Calculated properties

Within r²SCAN, a Ga atom (bonded to 4 O at 1.84 to 1.89 Å) (the 2nd highest in coupling of 3 such) in amorphous indium gallium oxide with an atomic In:Ga ratio of 1:5 (pristine structure from quench run 3) (remark: such values missed their lab check; a learned potential made the glass) is found to have a quadrupole interaction constant C_Q of the ⁷¹Ga nucleus of 10.5 MHz and a η (EFG) of 0.87. A Ga atom (bonded to 4 O; 2.73 Å from the defect) at interstitial H (charge +1; as a hydroxyl; nearest metals Ga at 2.3 Å, Zn at 2.3 Å, Ga at 2.6 Å, Ga at 2.7 Å and Ga at 2.8 Å) in amorphous Ga-Zn oxide (Ga:Zn = 5:1) was studied in HSE06 on r²SCAN geometries (remark: such values missed their lab check; a learned potential made the glass; includes a lasting rearrangement of the glass), where its quadrupole interaction constant C_Q of the ⁷¹Ga nucleus equals 26.9 MHz. Within HSE06 on r²SCAN geometries, a Ga atom (bonded to 4 O; 2.99 Å from the defect) at an O vacancy holding one H (charge +1; as H on metal; the missing O was bonded to 1 Ga and 2 Zn; nearest metals Ga at 1.7 Å, Zn at 2.0 Å, Zn at 2.1 Å, Ga at 3.0 Å and Zn at 3.4 Å) in amorphous gallium zinc oxide with an atomic Ga:Zn ratio of 1:2 (remark: such values missed their lab check; a learned potential made the glass) is found to have a quadrupole interaction constant C_Q of the ⁷¹Ga nucleus of 8.3 MHz. Within HSE06 on r²SCAN geometries, a Ga atom (bonded to 4 O; 3.71 Å from the defect) at interstitial H (charge +1; as a hydroxyl; nearest metals Zn at 2.4 Å, In at 2.6 Å, Zn at 2.8 Å, Ga at 3.2 Å and Ga at 3.4 Å) in amorphous In-Ga-Zn oxide (In:Ga:Zn = 3:2:1) (remark: such values missed their lab check; a learned potential made the glass) is found to have a quadrupole interaction constant C_Q of the ⁷¹Ga nucleus of 24.1 MHz.